Simulation summary

At the DFT-PBE level, CoSBr (Pmmn) shows an average DOS within approximately ±0.2 eV of the Fermi level of 0.260 states/eV per atom.